{"compound": "LaAu2ZnAl2 intermetallic", "space_group": "No. 164", "system": "(11-20) surface plane, 8.8 Å thick", "method": "DFT (r2SCAN)", "remark": "doubtful", "density of states within about 0.2 eV of the Fermi level [states/eV per atom]": 0.528}